r²SCAN+rVV10 run on Si₃₀C₁₀O₅₅H₃₀ supercell representing OSG (SiCOH) with 1 terminal methyl per 3 Si, one CO molecule, at one cell's lowest site, centred 3.03 Å from the nearest atom of the undisturbed glass, closest contact C to H 2.91 Å, at rest (remark: the glass is a bond-switching model) finished: sum of the net Bader charges of the molecule's atoms = 0.00 e, molecular bond length = 1.136 Å, maximum host-atom displacement = 0.13 Å, glass-network distortion energy ΔE_dist = 0.00 eV
r²SCAN+rVV10 run on low-density amorphous SiO₂ network, one HF molecule, at one cell's bottleneck, centred 2.9 Å from the nearest atom of the undisturbed glass, closest contact H to O 2.25 Å, at the transition state (remark: the glass is a bond-switching model; a lower path may be missing) finished: sum of the net Bader charges of the molecule's atoms = -0.02 e, molecular bond length = 0.935 Å, maximum host-atom displacement = 0.06 Å, glass-network distortion energy ΔE_dist = 0.02 eV
r²SCAN+rVV10 run on amorphous HfAl2O5, one H2O molecule, at one cell's lowest site, centred 1.98 Å from the nearest atom of the undisturbed glass, closest contact H to O 1.50 Å, at rest (remark: a learned potential made the glass; for the intact gas, which may also react with the glass) finished: sum of the net Bader charges of the molecule's atoms = -0.08 e, r_max (longest bond in the molecule) = 1.014 Å, maximum host-atom displacement = 0.52 Å, glass-network distortion energy ΔE_dist = 1.30 eV
r²SCAN+rVV10 run on carbon-doped oxide (SiCOH) with two CH3 for every three Si (amorphous Si₂₇C₁₈O₄₅H₅₄ model), one NH3 molecule, at one cell's lowest site, centred 1.19 Å from the nearest atom of the undisturbed glass, closest contact H to H 2.44 Å, at rest (remark: the glass is a bond-switching model) finished: sum of the net Bader charges of the molecule's atoms = 0.00 e, r_max (longest bond in the molecule) = 1.021 Å, maximum host-atom displacement = 2.12 Å, glass-network distortion energy ΔE_dist = 0.06 eV, residual deformation energy of the host after guest removal = 0.04 eV
r²SCAN+rVV10 run on glassy Y₂O₃, one H2O molecule, at one cell's lowest site, centred 2.11 Å from the nearest atom of the undisturbed glass, closest contact H to O 1.58 Å, at rest (remark: a learned potential made the glass; bonds of the glass change; for the intact gas, which may also react with the glass) finished: sum of the net Bader charges of the molecule's atoms = -0.09 e, r_max (longest bond in the molecule) = 1.011 Å, maximum host-atom displacement = 0.96 Å, glass-network distortion energy ΔE_dist = 0.61 eV, residual deformation energy of the host after guest removal = 0.06 eV
r²SCAN+rVV10 run on methyl-terminated OSG (SiCOH) with Me/Si = 1.0 (Si₂₂C₂₂O₃₃H₆₆ cell), one H2O molecule, at one cell's bottleneck, centred 1.41 Å from the nearest atom of the undisturbed glass, closest contact H to O 2.10 Å, at the transition state (remark: the glass is a bond-switching model) finished: sum of the net Bader charges of the molecule's atoms = 0.00 e, r_max (longest bond in the molecule) = 0.971 Å, maximum host-atom displacement = 1.38 Å, glass-network distortion energy ΔE_dist = 0.38 eV
r²SCAN+rVV10 run on borophosphosilicate glass (BPSG) with 3 B and 2 P atoms per 14 Si atoms (Si₂₈B₆P₄O₇₅ cell), one N2 molecule, at one cell's bottleneck, in a ring of 4 Si, 1 B, 2 P and 7 O atoms, centred 1.9 Å from the nearest atom of the undisturbed glass, closest contact N to O 2.45 Å, at the transition state (remark: the glass is a bond-switching model) finished: sum of the net Bader charges of the molecule's atoms = -0.04 e, molecular bond length = 1.113 Å, maximum host-atom displacement = 0.66 Å, glass-network distortion energy ΔE_dist = 0.70 eV
r²SCAN+rVV10 run on amorphous hydrogenated silicon with 10 at.% hydrogen content (simulated as H₁₂Si₁₀₈), one NO molecule, at one cell's lowest site, centred 2.51 Å from the nearest atom of the undisturbed glass, closest contact N to H 2.36 Å, at rest (remark: a learned potential made the glass; the search can miss sites where the gas takes an electron or reacts; for the intact gas, which may also react with the glass) finished: sum of the net Bader charges of the molecule's atoms = -0.08 e, ratio of the molecule's spin magnetic moment to its gas-phase value = 0.97, molecular bond length = 1.170 Å, maximum host-atom displacement = 0.12 Å, glass-network distortion energy ΔE_dist = 0.01 eV
r²SCAN+rVV10 run on OH-containing amorphous SiO₂ (OH/Si molar ratio 1/6, cell composition Si₃₆O₇₅H₆), one HF molecule, at one cell's bottleneck, in a ring of 11 Si and 11 O atoms, centred 1.67 Å from the nearest atom of the undisturbed glass, closest contact H to O 1.47 Å, at the transition state (remark: the glass is a bond-switching model) finished: sum of the net Bader charges of the molecule's atoms = -0.05 e, molecular bond length = 0.998 Å, maximum host-atom displacement = 0.77 Å, glass-network distortion energy ΔE_dist = 0.65 eV
r²SCAN+rVV10 run on H-containing amorphous SiBCN (8 at.% H, simulated as Si₂₈B₂₄N₅₄C₈H₁₀), one CO molecule, at one cell's bottleneck, in a ring of 8 Si, 3 B and 11 N atoms, centred 2 Å from the nearest atom of the undisturbed glass, closest contact O to H 2.20 Å, at the transition state (remark: the glass is a bond-switching model; for the intact gas, which may also react with the glass) finished: sum of the net Bader charges of the molecule's atoms = -0.06 e, molecular bond length = 1.139 Å, maximum host-atom displacement = 0.28 Å, glass-network distortion energy ΔE_dist = 0.27 eV
r²SCAN+rVV10 run on glassy Si₂N₂O, one N2 molecule, at one cell's bottleneck, in a ring of 6 Si, 5 N and 1 O atoms, centred 1.88 Å from the nearest atom of the undisturbed glass, closest contact N to O 2.18 Å, at the transition state (remark: a learned potential made the glass; for the intact gas, which may also react with the glass) finished: sum of the net Bader charges of the molecule's atoms = -0.17 e, molecular bond length = 1.126 Å, maximum host-atom displacement = 0.45 Å, glass-network distortion energy ΔE_dist = 0.96 eV
r²SCAN+rVV10 run on amorphous Si-O-C network in which 9% of the atoms are C and none are H (model stoichiometry Si₄₂C₁₀O₆₄), one NO molecule, at one cell's lowest site, centred 3.12 Å from the nearest atom of the undisturbed glass, closest contact N to O 2.96 Å, at rest (remark: the glass is a bond-switching model; the search can miss sites where the gas takes an electron or reacts) finished: sum of the net Bader charges of the molecule's atoms = 0.00 e, ratio of the molecule's spin magnetic moment to its gas-phase value = 0.97, molecular bond length = 1.164 Å, maximum host-atom displacement = 0.02 Å, glass-network distortion energy ΔE_dist = 0.01 eV
r²SCAN+rVV10 run on hydrogenated amorphous silicon nitride (SiN:H) with 20% H (modelled as Si44N62H26), one HF molecule, at one cell's lowest site, centred 2.15 Å from the nearest atom of the undisturbed glass, closest contact H to N 1.58 Å, at rest (remark: the glass is a bond-switching model; for the intact gas, which may also react with the glass) finished: sum of the net Bader charges of the molecule's atoms = -0.10 e, molecular bond length = 1.004 Å, maximum host-atom displacement = 0.13 Å, glass-network distortion energy ΔE_dist = 0.10 eV
r²SCAN+rVV10 run on amorphous Si₄₀C₄₄H₆₀ (SiC:H, [H] = 42 at.%), one HCl molecule, at one cell's bottleneck, in a ring of 10 Si and 10 C atoms, centred 1.63 Å from the nearest atom of the undisturbed glass, closest contact H to H 1.46 Å, at the transition state (remark: the glass is a bond-switching model; for the intact gas, which may also react with the glass) finished: sum of the net Bader charges of the molecule's atoms = -0.07 e, molecular bond length = 1.317 Å, maximum host-atom displacement = 1.24 Å, glass-network distortion energy ΔE_dist = 1.42 eV
r²SCAN+rVV10 run on hydrogenated a-C containing 36 atom % H (C₉₆H₅₄ supercell), one HF molecule, at one cell's lowest site, centred 2.1 Å from the nearest atom of the undisturbed glass, closest contact H to C 1.95 Å, at rest (remark: the glass is a bond-switching model) finished: sum of the net Bader charges of the molecule's atoms = -0.08 e, molecular bond length = 0.960 Å, maximum host-atom displacement = 0.04 Å, glass-network distortion energy ΔE_dist = 0.02 eV
r²SCAN+rVV10 run on P2O5-SiO2 glass with an atomic ratio Si:P of 8:1 (model composition Si₃₂P₄O₇₄), one N2 molecule, at one cell's bottleneck, in a ring of 9 Si and 9 O atoms, centred 1.45 Å from the nearest atom of the undisturbed glass, closest contact N to O 2.60 Å, at the transition state (remark: the glass is a bond-switching model) finished: sum of the net Bader charges of the molecule's atoms = -0.03 e, molecular bond length = 1.111 Å, maximum host-atom displacement = 1.77 Å, glass-network distortion energy ΔE_dist = 0.62 eV